An In atom (bonded to 6 O at 2.09 to 2.40 Å) in amorphous In-Ga-Zn oxide (In:Ga:Zn = 2:1:1) (defect-free, quenched sample 3) was studied in r2SCAN with semicore states (remark: such values missed their lab check, which had only other elements; a learned potential made the glass), where its indium-115 quadrupolar coupling C_Q equals 257 MHz.
Within LAK on r2SCAN geometries, an In atom (bonded to 5 O; 3.97 Å from the defect) at an O vacancy holding one H (charge +1; as H on metal; the missing O was bonded to 3 In; nearest metals In at 2.1 Å, In at 2.3 Å, In at 3.1 Å, In at 3.7 Å and In at 3.9 Å) in a-In2O3 (remark: such values missed their lab check, which had only other elements; a learned potential made the glass; includes a lasting rearrangement of the glass) is found to have an indium-115 quadrupolar coupling C_Q of 281 MHz.
Within r2SCAN meta-GGA, an In atom (bonded to 5 O; to 4 O without the defect; 2.68 Å from the defect) at interstitial H (charge -1; as a hydroxyl; nearest metals In at 2.6 Å, Zn at 2.6 Å, Ga at 2.7 Å, In at 2.7 Å and In at 2.7 Å) in a-InGaZnO4 (remark: such values missed their lab check, which had only other elements; a learned potential made the glass; metals trap two of the electrons, and in HSE06 such forms are almost never as stable as charge +1; the sign means little, as η is near 1) is found to have an indium-115 quadrupolar coupling C_Q of -232 MHz and an EFG asymmetry parameter η of 1.
An In atom (bonded to 6 O at 2.12 to 2.40 Å) in amorphous indium gallium zinc oxide with an atomic ratio of In:Ga:Zn = 10:1:1 (undefected host, quenched structure no. 4) was studied in LAK on r2SCAN geometries (remark: such values missed their lab check, which had only other elements; a learned potential made the glass), where its indium-115 quadrupolar coupling C_Q equals -187 MHz.
An In atom (bonded to 5 O; to 6 O without the defect; 3.99 Å from the defect) at an O vacancy (charge +2; the missing O was bonded to 1 In, 2 Ga and 1 Zn; nearest metals In at 2.2 Å, Ga at 2.2 Å, Ga at 2.4 Å, Zn at 3.1 Å and Ga at 3.2 Å) in amorphous indium gallium zinc oxide with an atomic ratio of In:Ga:Zn = 4:2:3 was studied in LAK on r2SCAN geometries (remark: such values missed their lab check, which had only other elements; a learned potential made the glass; the structure isn't a minimum in HSE06), where its indium-115 quadrupolar coupling C_Q equals -261 MHz.
An In atom (bonded to 5 O; 2.95 Å from the defect) at interstitial H (charge -1; as a hydroxyl; nearest metals In at 2.4 Å, In at 2.5 Å, In at 2.9 Å, Ga at 2.9 Å and Ga at 3.3 Å) in amorphous indium gallium zinc oxide with an atomic ratio of In:Ga:Zn = 3:1:1 was studied in HSE06 on r2SCAN geometries (remark: such values missed their lab check, which had only other elements; a learned potential made the glass; metals trap two of the electrons, and in HSE06 such forms are almost never as stable as charge +1), where its indium-115 quadrupolar coupling C_Q equals 166 MHz.
Within LAK on r2SCAN geometries, an In atom (bonded to 5 O; 2.59 Å from the defect) at interstitial H (charge -1; as a hydroxyl; nearest metals Ga at 2.4 Å, In at 2.6 Å, In at 2.7 Å, In at 2.8 Å and In at 3.2 Å) in amorphous indium gallium zinc oxide with an atomic ratio of In:Ga:Zn = 4:1:1 (remark: such values missed their lab check, which had only other elements; a learned potential made the glass; metals trap two of the electrons, and in HSE06 such forms are almost never as stable as charge +1; includes a lasting rearrangement of the glass) is found to have an indium-115 quadrupolar coupling C_Q of 280 MHz.
An In atom (bonded to 6 O at 2.12 to 2.40 Å) in amorphous indium gallium zinc oxide with an atomic ratio of In:Ga:Zn = 3:1:2 (undefected host, quenched structure no. 7) was studied in LAK on r2SCAN geometries (remark: such values missed their lab check, which had only other elements; a learned potential made the glass), where its indium-115 quadrupolar coupling C_Q equals 302 MHz.